DFT results

1. BiAsO₄ (I4₁/amd, tetragonal): DFT-PBEsol mean electron mass 1.40 m_e
2. scandium bismuth sulfide ScBiS₃ (R3c, rhombohedral), +2% biaxial strain in the (0001) plane: r2SCAN+rVV10 (remark: doubtful) mean electron mass 0.75 m_e
3. ZnAs₂F₁₂ (P1̄, triclinic), at 1.5 GPa: rev-vdW-DF2 mean electron mass 0.75 m_e
4. Al₇PAs₂Sb₄ (R3m, rhombohedral), at 6 GPa: mTASK mean electron mass 0.32 m_e